Computed values

Compound & Symmetry & Functional & Result \\
\hline
Ca$_6$Ge$_2$ON & Fm-3m & r²SCAN & V$_{zz}$(Ca) -6.93 ×10²¹ V/m²; asymmetry parameter of the electric field gradient at Ca 0.00; absolute value of the nuclear quadrupole coupling constant of calcium 6.83 MHz; highest Ca NQR frequency 1.46 MHz; V$_{zz}$(Ge) 0.00 ×10²¹ V/m²; V$_{zz}$(O) 0.00 ×10²¹ V/m² \\
C$_{21}$H$_{23}$NO$_5$S & P1 & r2SCAN+rVV10 & V$_{zz}$(N) -12.6 ×10²¹ V/m²; asymmetry parameter of the electric field gradient at N 0.90; absolute value of the nuclear quadrupole coupling constant of nitrogen 6.25 MHz; highest N NQR frequency 6.10 MHz; V$_{zz}$(S) 18.3 ×10²¹ V/m²; asymmetry parameter of the electric field gradient at S 0.98 \\